RuAl (space group Pm-3m), random distribution of Zn on the Ru sublattice, concentration 12% on the ruthenium sublattice, 6.1 per 100 sites overall, frozen ions, orientationally averaged; LDA + Kubo-Greenwood on PBEsol geometries; residual (zero-temperature) resistivity 41.0 μΩ-cm; specific residual resistivity of the defects ρ_0/c 6.7 μΩ cm per % of sites
NiAl (space group Pm-3m), random distribution of Pt on the Ni sublattice, concentration 12% on the nickel sublattice, 6.1 per 100 sites overall, frozen ions, orientationally averaged; PBEsol + Kubo-Greenwood (remark: spin-orbit coupling, which is left out, would probably raise it); residual (zero-temperature) resistivity 5.2 μΩ-cm; specific residual resistivity of the defects ρ_0/c 0.85 μΩ cm per % of sites
Al3Sc (space group Pm-3m), randomly placed Hf atoms on Sc sites, 2.9 per 100 lattice sites, or 12% of the Sc sites, atoms at rest, averaged over directions; r²SCAN + Kubo-Greenwood on PBEsol geometries (remark: over 15% unsure, as the sampled cells differ; the extrapolation to zero broadening is over 20% unsure); residual (zero-temperature) resistivity 3.5 μΩ-cm; specific residual resistivity of the defects ρ_0/c 1.2 μΩ cm per % of sites